DFT results

Task: estimate the r2SCAN+SOC result for Nb<sub>6</sub>CrGa [Pm-3].
Answer: spin-only saturation magnetization μ₀M_s 0.07 T

Task: estimate the r2SCAN+SOC result for VMnFe<sub>4</sub>Si<sub>2</sub> [R-3m].
Answer: spin-only saturation magnetization μ₀M_s 0.54 T

Task: estimate the r2SCAN+SOC result for Fe10Al6B [P-31m].
Answer: spin-only saturation magnetization μ₀M_s 1.30 T

Q: What does r2SCAN+SOC give for Sc2Fe3Rh [P63/mmc]?
A: The spin-only saturation magnetization μ₀M_s is 0.82 T.

Q: What does r2SCAN+SOC give for Y3Co6Ga2 [Im-3m]?
A: The spin-only saturation magnetization μ₀M_s is 0.50 T.

Task: estimate the r2SCAN+SOC result for FePd<sub>4</sub>Cu<sub>5</sub> [P4/mmm].
Answer: spin-only saturation magnetization μ₀M_s 0.30 T

Task: estimate the r2SCAN+SOC result for Sc<sub>6</sub>MnP<sub>2</sub> [P-62m].
Answer: spin-only saturation magnetization μ₀M_s 0.10 T

Task: estimate the r2SCAN+SOC result for NbFe<sub>4</sub>Al [F-43m].
Answer: spin-only saturation magnetization μ₀M_s 1.15 T

Q: What does r2SCAN+SOC give for TiFeCoNi [Pmmm]?
A: The spin-only saturation magnetization μ₀M_s is 0.69 T.

Q: What does r2SCAN+SOC give for Co12Ni17 [I-43m]?
A: The spin-only saturation magnetization μ₀M_s is 1.30 T.

Q: What does r2SCAN+SOC give for V6SnSi [Pm-3]?
A: The spin-only saturation magnetization μ₀M_s is 0.15 T.

Task: estimate the r2SCAN+SOC result for Fr2RbFeF6 [Fm-3m].
Answer: spin-only saturation magnetization μ₀M_s 0.29 T

Task: estimate the r2SCAN+SOC result for full-Heusler Ni<sub>2</sub>MnSb.
Answer: spin-only saturation magnetization μ₀M_s 0.92 T
As measured, it has a saturation moment per atom of 0.88 μB (L21, spontaneous magnetisation at 4.2 or 5 K).

Task: estimate the r2SCAN+SOC result for TiFe<sub>4</sub>Pt [F-43m].
Answer: spin-only saturation magnetization μ₀M_s 1.38 T

Task: estimate the r2SCAN+SOC result for LaYFe<sub>4</sub> [F-43m].
Answer: spin-only saturation magnetization μ₀M_s 0.91 T

Task: estimate the r2SCAN+SOC result for KGdP<sub>4</sub>O<sub>12</sub> [C2/c].
Answer: spin-only saturation magnetization μ₀M_s 0.34 T

Task: estimate the r2SCAN+SOC result for MgFeRhIr [F-43m].
Answer: spin-only saturation magnetization μ₀M_s 0.89 T

Task: estimate the r2SCAN+SOC result for RbK2GdTa2O8 [P-3m1].
Answer: spin-only saturation magnetization μ₀M_s 0.32 T

Task: estimate the r2SCAN+SOC result for Ni3PdO [Pm-3m].
Answer: spin-only saturation magnetization μ₀M_s 0.41 T

Task: estimate the r2SCAN+SOC result for ScFeCo<sub>2</sub> [R-3m].
Answer: spin-only saturation magnetization μ₀M_s 1.04 T

Task: estimate the r2SCAN+SOC result for Fe<sub>3</sub>Co<sub>5</sub> [Im-3m].
Answer: spin-only saturation magnetization μ₀M_s 2.35 T

Q: What does r2SCAN+SOC give for Y<sub>12</sub>MgFe<sub>6</sub> [Im-3]?
A: The spin-only saturation magnetization μ₀M_s is 0.20 T.

Q: What does r2SCAN+SOC give for YCo3Zn2 [P6/mmm]?
A: The spin-only saturation magnetization μ₀M_s is 0.55 T.

Q: What does r2SCAN+SOC give for LaNi<sub>4</sub>Ag [F-43m]?
A: The spin-only saturation magnetization μ₀M_s is 0.19 T.

Task: estimate the r2SCAN+SOC result for Co<sub>7</sub>Ga [Fm-3m].
Answer: spin-only saturation magnetization μ₀M_s 1.54 T

Q: What does r2SCAN+SOC give for Mn<sub>5</sub>PdS<sub>8</sub> [F-43m]?
A: The spin-only saturation magnetization μ₀M_s is 0.41 T.

Q: What does r2SCAN+SOC give for Fe<sub>3</sub>PdAs<sub>4</sub> [Pm]?
A: The spin-only saturation magnetization μ₀M_s is 0.19 T.

Q: What does r2SCAN+SOC give for austenite Mn<sub>2</sub>NiGa?
A: The spin-only saturation magnetization μ₀M_s is 0.10 T.

Task: estimate the r2SCAN+SOC result for CsCl-type FeCo.
Answer: spin-only saturation magnetization μ₀M_s 2.46 T
Experiment gives it a saturation magnetisation of 2.433 T (wairauite).

Q: What does r2SCAN+SOC give for SnVO4 [Cmmm]?
A: The spin-only saturation magnetization μ₀M_s is 0.18 T.

Task: estimate the r2SCAN+SOC result for Ti<sub>6</sub>Co<sub>2</sub>Ni [Fmmm].
Answer: spin-only saturation magnetization μ₀M_s 0.14 T

Task: estimate the r2SCAN+SOC result for CaAcMo2O8 [I-4].
Answer: spin-only saturation magnetization μ₀M_s 0.07 T